Computed values

With MACE-MPA-0 (machine-learned potential), we obtain for ordered Ge0.5Si2.5C (space group Amm2) (at 1.5 GPa) (remark: doubtful: it relaxed to a cell whose proportions differ from the given one's by over 8%) a volume per atom of 14.6 Å^3/atom. With DFT (PBEsol), we obtain for AlB2-type HfB2 (space group P6/mmm) an electronic DOS in a window of about ±0.4 eV centered on the Fermi energy of 0.097 states/eV per atom, a Drude ħω_p (rms average over x, y and z) of 4.745 eV, a bare in-plane plasma frequency ωp,ab of 4.825 eV, a c-axis Drude plasma frequency of 4.582 eV, a (ρλ)_avg over directions of 21.49 10⁻¹⁶ Ω m² and a ρ0λ within the basal plane of 20.80 10⁻¹⁶ Ω m². With DFT (PBEsol), we obtain for Sc3RhZn2 (space group P4/mmm) an electronic DOS in a window of about ±0.4 eV centered on the Fermi energy of 0.709 states/eV per atom. Calculations on SnScSbTe4 (space group R3m) (uniaxial [0001] strain of -1%) with rVV10 (remark: without LO-TO splitting) yield a top zone-centre optical mode of 211 cm-1. With MACE-MPA-0 (machine-learned potential), we obtain for NiPtAl2 (space group P4/mmm) (on the lattice of RuPtAl2) (remark: without LO-TO splitting) a top zone-centre optical mode of 291 cm-1. Calculations on AgPbBr3 (space group Pm) (+2.4% biaxial strain in the (001) plane) with sX-LDA yield a calculated direct gap Eg,dir of 3.385 eV. With PET-OMat-S (machine-learned potential), we obtain for the Ba-Zn-Ga-Sn compound BaZn2GaSn (space group Fmm2) a volume per atom of 24.7 Å^3/atom. Calculations on Sc4ZnAs4S (space group R3m) with PET-OMat-S (machine-learned potential) yield an incompressibility of 52 GPa.